Calculated properties

amorphous Al2O3 with a surface OH density of 7.2 nm⁻², C atom (bonded to 2 H and 2 C) of intact adsorbed EtCOOH, at a coverage of 0.90/nm² by HSE06 ΔSCF on r2SCAN+rVV10 geometries (remark: one small patch, and a learned potential made the glass; the surface is metastable, as it has a lower form) => EB(C 1s) (adsorbate-free surface E_vac = 0, calibrated to one experimental line) 291.25 eV
amorphous SiO2 with 4.1 OH per nm², C atom (bonded to 3 H and In; C-In 2.18 Å; one of 2 alike) of intact adsorbed InMe3, coverage 0.69 per nm² by PBEsol ΔSCF on r2SCAN+rVV10 geometries (remark: its lab check passed, but had no case like this; one small patch, and a learned potential made the glass; the surface is metastable, as it has a lower form) => EB(C 1s) (adsorbate-free surface E_vac = 0, calibrated to one experimental line) 289.08 eV
clean Si(100)-p(2×2) surface with asymmetric dimers, C atom (in C4H13N2Si; bonded to 3 H and N; C-N 1.49 Å; one of 3 alike) of reacted SiH(NMe2)3 (split into C4H13N2Si (on Si) and C2H6N (on Si)), at a coverage of 0.85/nm² by HSE06 ΔSCF on r2SCAN+rVV10 geometries (remark: its lab check passed, but had no case like this; other products may be lower) => EB(C 1s) (adsorbate-free surface E_vac = 0, calibrated to one experimental line) 291.46 eV
gaseous (dimethylamino)trimethylsilane (SiMe3(NMe2)), C atom (bonded to 3 H and Si; one of 3 alike), free gas-phase molecule by PBEsol ΔSCF on r2SCAN+rVV10 geometries => C 1s core-electron binding energy (CEBE) relative to vacuum after calibration to a single measured line 289.76 eV, shift in C 1s core ionisation energy relative to carbon attached to 4 H in CH4 gas -1.08 eV
gaseous aminotrimethylsilane (SiMe3(NH2)), C atom (bonded to 3 H and Si; one of 3 alike), free gas-phase molecule by HSE06 ΔSCF on r2SCAN+rVV10 geometries => C 1s core-electron binding energy (CEBE) relative to vacuum after calibration to a single measured line 289.77 eV, shift in C 1s core ionisation energy relative to carbon attached to 4 H in CH4 gas -1.07 eV
bare amorphous InGaZnO4, C atom (in CH3; bonded to 3 H, and to In of the surface) of reacted ZnMe2 (split into CH3Zn (on O) and CH3 (on In)), coverage 0.86 per nm² by HSE06 ΔSCF on r2SCAN+rVV10 geometries (remark: its lab check passed, but had no case like this; one small patch, and a learned potential made the glass; other products may be lower) => EB(C 1s) (adsorbate-free surface E_vac = 0, calibrated to one experimental line) 289.69 eV
bare Ru(0001), C atom (bonded to 2 H and 2 C; 3.4 Å above the adsorbate-free surface's top heavy atom) of intact adsorbed HexSH, coverage 0.99 per nm² by r2SCAN ΔSCF on r2SCAN+rVV10 geometries (remark: its lab check passed, but had no case like this; at best metastable, as a reacted form is lower) => Fermi-referenced C 1s XPS binding energy calibrated to a single measured peak 284.78 eV
bare RuAl(110), C atom (bonded to 3 F, and to Ru of the surface) of intact adsorbed CF3, coverage 1.00 per nm² by r2SCAN ΔSCF on r2SCAN+rVV10 geometries (remark: its lab check passed, but had no case like this; at best metastable, as a reacted form is lower) => Fermi-referenced C 1s XPS binding energy calibrated to a single measured peak 289.26 eV
O-covered Ir(111) (0.25 ML, fcc sites, 2×2), C atom (in CH3; bonded to 3 H, and to Ir of the surface) of reacted ZnMe2 (split into CH3Zn (on Ir) and CH3 (on Ir)), at a coverage of 0.98/nm² by r2SCAN ΔSCF on r2SCAN+rVV10 geometries (remark: its lab check passed, but had no case like this; other products may be lower) => Fermi-referenced C 1s XPS binding energy calibrated to a single measured peak 282.43 eV
pristine (001) facet of m-HfO2, C atom (in CH3; bonded to 3 H, and to Hf of the surface) of reacted AlMe3 (split into C2H6Al (on Hf and O) and CH3 (on Hf)), at a coverage of 0.95/nm² by HSE06 ΔSCF on r2SCAN+rVV10 geometries (remark: its lab check passed, but had no case like this; the surface is metastable, as it has a lower form; other products may be lower) => EB(C 1s) (adsorbate-free surface E_vac = 0, calibrated to one experimental line) 288.29 eV
β-Si3N4(0001) surface with 6.0 NH2 and 6.0 NH groups per nm², C atom (in C9H21O3Ti; bonded to H, O and 2 C; one of 3 alike) of the adsorbed product of the step N-H* + Ti(OiPr)4 → N-Ti(OiPr)3* + iPrOH, at a coverage of 0.67/nm² by HSE06 ΔSCF on r2SCAN+rVV10 geometries (remark: its lab check passed, but had no case like this; the product may have lower forms) => EB(C 1s) (adsorbate-free surface E_vac = 0, calibrated to one experimental line) 290.86 eV
TiN(111), with a full layer of O in the places of the next N, and H on one O in three, C atom (bonded to 3 H and C; one of 3 alike) of intact adsorbed GaEt3, coverage 1.08 per nm² by RPBE ΔSCF on r2SCAN+rVV10 geometries (remark: its lab check passed, but had no case like this; an idealized termination; the hole is probably overscreened in this small cell) => Fermi-referenced C 1s XPS binding energy calibrated to a single measured peak 285.05 eV
pristine CoSi2(111) terminated by a complete Si–Co–Si triple layer, C atom (bonded to H and 2 C; one of 2 alike) of intact adsorbed thiophene, at a coverage of 0.91/nm² by r2SCAN ΔSCF on r2SCAN+rVV10 geometries (remark: its lab check passed, but had no case like this) => Fermi-referenced C 1s XPS binding energy calibrated to a single measured peak 284.23 eV
bare Mo(110) slab, C atom (in C12H11Mo; bonded to 2 C, and to 3 Mo of the surface) of reacted Mo(C6H6)2 (split into C12H11Mo (on Mo) and H (on Mo)), at a coverage of 0.89/nm² by RPBE ΔSCF on r2SCAN+rVV10 geometries (remark: its lab check passed, but had no case like this; other products may be lower) => Fermi-referenced C 1s XPS binding energy calibrated to a single measured peak 283.60 eV
hydroxylated anatase TiO2(001), with 4.7 terminal OH per nm², C atom (in C6H6N; bonded to H and 2 C; one of 5 alike) of the adsorbed product of the step OH* + aniline → NHPh* + H2O, coverage 0.78 per nm² by PBEsol ΔSCF on r2SCAN+rVV10 geometries (remark: the real surface's full reconstruction is left out; the product may have lower forms) => EB(C 1s) (adsorbate-free surface E_vac = 0, calibrated to one experimental line) 289.32 eV
gaseous triisopropoxoaluminium (Al(OiPr)3), C atom (bonded to 3 H and C; one of 6 alike), free gas-phase molecule by HSE06 ΔSCF on r2SCAN+rVV10 geometries (remark: its lab check passed, but lacked some of these elements) => C 1s core-electron binding energy (CEBE) relative to vacuum after calibration to a single measured line 290.29 eV, shift in C 1s core ionisation energy relative to carbon attached to 4 H in CH4 gas -0.55 eV
gaseous 1-ethylcyclopentadiene (EtCpH), C atom (bonded to H and 2 C; C-C 1.35 to 1.50 Å), isolated molecule by PBEsol ΔSCF on r2SCAN+rVV10 geometries => C 1s core-electron binding energy (CEBE) relative to vacuum after calibration to a single measured line 289.80 eV, shift in C 1s core ionisation energy relative to carbon attached to 4 H in CH4 gas -1.04 eV
gaseous bis(ethylcyclopentadienyl)magnesium (Mg(EtCp)2), C atom (bonded to H, 2 C and Mg; C-C 1.42 Å, C-Mg 2.32 Å; one of 4 alike), free gas-phase molecule by HSE06 ΔSCF on r2SCAN+rVV10 geometries (remark: its lab check passed, but lacked some of these elements) => C 1s core-electron binding energy (CEBE) relative to vacuum after calibration to a single measured line 289.67 eV, shift in C 1s core ionisation energy relative to carbon attached to 4 H in CH4 gas -1.17 eV
(100)-oriented Si0.5Ge0.5 in the 2×1 dimer reconstruction with one chemisorbed H at every dimer atom, C atom (in C7H7O; bonded to H and 2 C; one of 5 alike) of reacted benzaldehyde (turned into C7H7O (with H from the slab, on Si)), at a coverage of 0.82/nm² by HSE06 ΔSCF on r2SCAN+rVV10 geometries (remark: its lab check passed, but had no case like this; one random arrangement of the alloy; other products may be lower) => EB(C 1s) (adsorbate-free surface E_vac = 0, calibrated to one experimental line) 289.24 eV
gaseous diethylzinc (ZnEt2), C atom (bonded to 3 H and C; one of 2 alike), free gas-phase molecule by RPBE ΔSCF on r2SCAN+rVV10 geometries (remark: its lab check passed, but lacked some of these elements) => C 1s core-electron binding energy (CEBE) relative to vacuum after calibration to a single measured line 290.33 eV, shift in C 1s core ionisation energy relative to carbon attached to 4 H in CH4 gas -0.51 eV
TiSi2(001) (Strukturbericht C54, clean surface), C atom (in C12H29N3Ta; bonded to N and 3 C) of reacted Ta(NtBu)(NEt2)3 (split into C12H29N3Ta (on Si and Ti) and C4H10N (on Si and Ti)), at a coverage of 0.64/nm² by PBEsol ΔSCF on r2SCAN+rVV10 geometries (remark: its lab check passed, but had no case like this; the thin slab distorts; the surface is metastable, as it has a lower form; other products may be lower) => Fermi-referenced C 1s XPS binding energy calibrated to a single measured peak 286.36 eV